First-principles data

| crystal | symmetry | system | measured | theory | remark | result |
|---|---|---|---|---|---|---|
| Mn2MoTa | Fm-3m | - | - | DFT (r2SCAN) | - | volume 13.6 Å³/atom |
| Ca4C3 | Pc | - | - | DFT (r2SCAN) | - | formation energy -0.18 eV/atom |
| Mn2Au | I4/mmm | - | - | DFT (r2SCAN) | - | formation energy -0.34 eV/atom |
| HfYGe2N5 | P-1 | - | - | DFT (r2SCAN) | - | density 6.92 g/cm³; energy above competing phases 7 meV/atom; cohesive energy 5.69 eV/atom |
| MoZr3N6 | Pmn2_1 | - | - | DFT (r2SCAN) | - | net magnetic moment 0.00 μB/atom |
| Ni3Sc2Si | P6_3/mmc | - | - | DFT (r2SCAN) | - | bulk modulus 156 GPa |
| AlMo2N5 | P2/c | - | - | DFT (r2SCAN) | - | volume 17.0 Å³/atom |
| Ni3V5Hf2 | P2/m | - | - | DFT (r2SCAN) | - | net magnetic moment 0.12 μB/atom |
| RhAs4 | Ia-3d | - | - | r2SCAN+rVV10 | - | density 6.55 g/cm³; energy above competing phases 329 meV/atom; cohesive energy 3.68 eV/atom; states at Fermi level 0.32 per eV per atom |
| MoScO2 | P-3 | - | - | DFT (r2SCAN) | - | volume 11.9 Å³/atom |
| AlNb2Ti | R-3m | - | - | DFT (r2SCAN) | - | calculated band gap 0.00 eV |
| SnZn2SbAsTe (0001) | P3m1 | - | - | r2SCAN+rVV10 | - | surface energy 0.47 J/m2 |
| PtNbGe | Pnma | - | - | DFT (r2SCAN) | - | formation energy -0.58 eV/atom |
| In2Se3 | P2_1/m | spin polarisation off | In2Se3 (hexagonal): formation enthalpy -343 kJ/mol, or -0.711 eV/atom | r2SCAN+rVV10 | - | formation energy -0.66 eV/atom |
| Pd5CoSi2 | Pmn2_1 | - | - | DFT (r2SCAN) | - | largest atomic moment 1.80 μB; magnetisation 0.00 T; size of the spin polarisation at Fermi level 0.00 %; lead of parallel spins over the best other order -20 meV per magnetic atom |
| B4AsP3 | P-43m | - | - | hybrid DFT (HSE06) | - | calculated band gap 1.89 eV |
| LuIn3O6 | P21/c | no spin | - | DFT (r2SCAN) | - | calculated band gap 2.46 eV |
| Na3FeMo2O9 | R3m | - | - | r2SCAN+U | - | bulk modulus 65 GPa |
| NbTa2O8 | P-1 | - | - | DFT (r2SCAN) | - | calculated band gap 2.45 eV |
| V2Ti2Zn3LiN8 | P-4 | - | - | DFT (r2SCAN) | - | density 4.61 g/cm³; energy above competing phases 91 meV/atom; cohesive energy 4.87 eV/atom; states at Fermi level 0.25 per eV per atom |
| Cu2Sr3O4 | Pmmn | spin polarisation off | - | DFT (r2SCAN) | - | density 5.55 g/cm³; cohesive energy 4.86 eV/atom; states at Fermi level 0.139 per eV per atom |
| DyV8O12 | C2/c | - | - | r2SCAN+U | 4f moments left out; the magnetic order is undecided | net magnetic moment 0.24 μB/atom |
| Ir3SbO8 | Immm | - | - | DFT (r2SCAN) | - | shear modulus 101 GPa; Young's modulus 269 GPa |
| Cr5C2Se | P21 | - | - | DFT (r2SCAN) | - | volume 12.8 Å³/atom |
| SnTiSi | P4/nmm | - | - | DFT (r2SCAN) | - | formation energy -0.28 eV/atom |
| TiSrBaF6 | P3m1 | - | - | r2SCAN+U | - | density 4.54 g/cm³; energy above competing phases 80 meV/atom |
| MnCr2 (10-11) | P-3m1 | - | - | r2SCAN+rVV10 | - | surface energy 2.17 J/m2 |
| Nb2MnN3 | P-62m | - | - | DFT (r2SCAN) | - | largest atomic moment 3.46 μB; magnetisation 0.00 T; size of the spin polarisation at Fermi level 0.00 %; lead of parallel spins over the best other order -113 meV per magnetic atom |
| RhBa3Se5 | P2_1/m | spin polarisation off | - | DFT (r2SCAN) | - | formation energy -1.69 eV/atom |
| Co2MnAs2 | I4/mmm | - | - | r2SCAN+rVV10 | - | calculated band gap 0.00 eV |
| MoCu3O6 | Ia-3 | - | - | DFT (r2SCAN) | - | volume 10.8 Å³/atom |
| AlCr4LiC2 | Pmma | - | - | DFT (r2SCAN) | - | volume 11.6 Å³/atom |